{"formula": "Pt2IrIn", "sg": "P4/mmm", "xc": "DFT (PBEsol)", "θD from the mean sound velocity [K]": 303.8}
{"formula": "Cd5Se4Te", "sg": "I-4m2", "xc": "DFT (PBEsol)", "θD from the mean sound velocity [K]": 175.8}